Computed values

L12 Cu3Ag (Pm-3m) by HSE03 (remark: doubtful) => avg. Fermi velocity vF 11.07 10⁵ m/s
hcp Cd, at 4.5 GPa by WC (remark: doubtful) => avg. Fermi velocity vF 12.54 10⁵ m/s
anti-CdI2-type CTa2, -3% biaxial strain in the (10-10) plane by SCAN (remark: doubtful) => avg. Fermi velocity vF 4.438 10⁵ m/s
Ni2AuZn (I4/mmm), -1.5% biaxial strain in the (001) plane by r²SCAN-L => avg. Fermi velocity vF 3.092 10⁵ m/s, energy difference ΔE with respect to the unstrained lattice 1.284 meV atom⁻¹, mean in-plane stress σ∥ (positive = tensile) -1.534 GPa
CrS (P63/mmc) by vdW-DF2 (remark: not the ground state; doubtful) => avg. Fermi velocity vF 3.241 10⁵ m/s
BaGeRhSr (R3m) by DFT-r2SCAN (remark: doubtful) => avg. Fermi velocity vF 2.358 10⁵ m/s
3R-NbS2, +3% uniaxial strain along [11-20] by TASK => avg. Fermi velocity vF 2.260 10⁵ m/s
CaZn (Cmcm), +2.4% shear strain between [100] and [010] by DFT (LDA) (remark: doubtful) => avg. Fermi velocity vF 4.213 10⁵ m/s
Sb (R-3m) by r²SCAN+D3(BJ) (remark: doubtful) => avg. Fermi velocity vF 5.407 10⁵ m/s
CsCl-type InTe by GW (G₀W₀@PBEsol) => avg. Fermi velocity vF 7.619 10⁵ m/s
I (I4/mmm) by DFT-HSE06 (remark: doubtful) => avg. Fermi velocity vF 14.73 10⁵ m/s
ordered Ge0.75Sn0.25 (Fm-3m) by DFT-PBEsol (remark: doubtful) => avg. Fermi velocity vF 10.98 10⁵ m/s
AlB2-type B2Mn by DFT-r2SCAN (remark: not the ground state; doubtful) => avg. Fermi velocity vF 3.347 10⁵ m/s, spin polarization around the Fermi energy 52.47 %, elastic constant C12 213.4 GPa, elastic constant C13 36.95 GPa, elastic constant C33 170.8 GPa, Voigt-Reuss-Hill Poisson ratio ν_VRH 0.223
YHfPt2 (P4/mmm) by DFT (LDA) => avg. Fermi velocity vF 4.677 10⁵ m/s
L12 Pt3Ag (Pm-3m), +0.75% uniaxial strain along [111] by DFT-PBEsol => avg. Fermi velocity vF 4.288 10⁵ m/s, energy difference ΔE with respect to the unstrained lattice 0.643 meV atom⁻¹, σ (uniaxial, tension positive) 1.822 GPa
Ni3Ga (I4/mmm), +1.5% uniaxial strain along [110] by r²SCAN+rVV10+SOC => avg. Fermi velocity vF 1.800 10⁵ m/s
RhTa (P4/nmm) by BLYP (remark: doubtful) => avg. Fermi velocity vF 3.591 10⁵ m/s
YAgCuSn (F-43m) by rSCAN (remark: doubtful) => avg. Fermi velocity vF 8.717 10⁵ m/s
HfWCSi (R3m), at 5 GPa by DFT-r2SCAN => avg. Fermi velocity vF 3.690 10⁵ m/s
ScSb (Pm-3m) by rVV10 (remark: doubtful) => avg. Fermi velocity vF 2.839 10⁵ m/s
L12 Rh3Ti, +3.6% biaxial strain in the (110) plane by DFT-HSE06 => avg. Fermi velocity vF 5.782 10⁵ m/s
Nb2CrRu (Fm-3m) by PBEsol+SOC (remark: doubtful) => avg. Fermi velocity vF 3.385 10⁵ m/s
hcp Mn, at 10 GPa, started as hcp by DFT-r2SCAN (remark: doubtful) => avg. Fermi velocity vF 3.148 10⁵ m/s
bcc In by DFT-PBEsol (remark: doubtful) => avg. Fermi velocity vF 15.40 10⁵ m/s